Computed values

formula	case	theory	remark	Ni–C stretching force constant for the 4 nearest C neighbors [eV/Å²]
4H-silicon carbide	Ni_Si, 4H, Si(h) site, charge state -2, 2 unpaired electrons	DFT (PBEsol)	from a small supercell, whose images affect the defect strongly; the force constants are rough; sensitive to a small gap between the defect's levels	6.7